{"formula": "VFe3", "sg": "P4/mmm", "xc": "r2SCAN", "remark": "metallic, and in good metals electrons carry most of the heat", "Debye-averaged speed of sound [km/s]": 3.82, "longitudinal sound velocity along the fastest direction [km/s]": 6.29, "min. single-crystal sound speed (all directions) [km/s]": 2.98, "polycrystalline acoustic impedance [MRayl]": 45.1, "Cahill–Watson–Pohl κ_L,min at T = 300 K [W/mK]": 1.16}
{"formula": "Cs2MgSn", "sg": "Cmcm", "xc": "r2SCAN", "Debye-averaged speed of sound [km/s]": 1.30, "longitudinal sound velocity along the fastest direction [km/s]": 2.70, "min. single-crystal sound speed (all directions) [km/s]": 0.80, "polycrystalline acoustic impedance [MRayl]": 8.0, "Cahill–Watson–Pohl κ_L,min at T = 300 K [W/mK]": 0.20}
{"formula": "CaZrN2", "sg": "R-3m", "xc": "r2SCAN", "Debye-averaged speed of sound [km/s]": 5.70, "longitudinal sound velocity along the fastest direction [km/s]": 8.74, "min. single-crystal sound speed (all directions) [km/s]": 4.84, "polycrystalline acoustic impedance [MRayl]": 41.9, "Cahill–Watson–Pohl κ_L,min at T = 300 K [W/mK]": 1.39}
{"formula": "SrNi2GeP", "sg": "P4/nmm", "xc": "PBEsol", "remark": "metallic, and in good metals electrons carry most of the heat", "Debye-averaged speed of sound [km/s]": 3.09, "longitudinal sound velocity along the fastest direction [km/s]": 5.46, "min. single-crystal sound speed (all directions) [km/s]": 2.15, "polycrystalline acoustic impedance [MRayl]": 30.7, "Cahill–Watson–Pohl κ_L,min at T = 300 K [W/mK]": 0.83}
{"formula": "cesium dichloroiodide", "sg": "Pa-3", "xc": "r2SCAN+rVV10", "Debye-averaged speed of sound [km/s]": 0.90, "longitudinal sound velocity along the fastest direction [km/s]": 2.22, "min. single-crystal sound speed (all directions) [km/s]": 0.47, "polycrystalline acoustic impedance [MRayl]": 7.2, "Cahill–Watson–Pohl κ_L,min at T = 300 K [W/mK]": 0.18}
{"formula": "FeCr(BO3)2", "sg": "R-3", "xc": "r2SCAN+U", "Debye-averaged speed of sound [km/s]": 5.69, "longitudinal sound velocity along the fastest direction [km/s]": 10.32, "min. single-crystal sound speed (all directions) [km/s]": 4.46, "polycrystalline acoustic impedance [MRayl]": 38.9, "Cahill–Watson–Pohl κ_L,min at T = 300 K [W/mK]": 1.68}
{"formula": "KAgO2", "sg": "Cmcm", "xc": "r2SCAN+rVV10", "Debye-averaged speed of sound [km/s]": 1.78, "longitudinal sound velocity along the fastest direction [km/s]": 6.76, "min. single-crystal sound speed (all directions) [km/s]": 0.97, "polycrystalline acoustic impedance [MRayl]": 15.9, "Cahill–Watson–Pohl κ_L,min at T = 300 K [W/mK]": 0.60}
{"formula": "NiNbS2", "sg": "P6_3mc", "xc": "PBEsol", "remark": "metallic, and in good metals electrons carry most of the heat", "Debye-averaged speed of sound [km/s]": 4.00, "longitudinal sound velocity along the fastest direction [km/s]": 8.22, "min. single-crystal sound speed (all directions) [km/s]": 3.38, "polycrystalline acoustic impedance [MRayl]": 38.9, "Cahill–Watson–Pohl κ_L,min at T = 300 K [W/mK]": 1.06}